When SrCa7Mn6Ti2O22 (space group P1, no. 1) is calculated with r2SCAN+U, the Drude plasma energy ħΩ_p is 1.47 eV, the vF,rms is 4.63 ×10⁵ m/s, the resistivity–mean free path product (ρλ) is 111 ×10⁻¹⁶ Ω m², the ωp,min is 1.25 eV, the largest principal plasma frequency is 1.76 eV and the best-axis ρλ is 86.0 ×10⁻¹⁶ Ω m².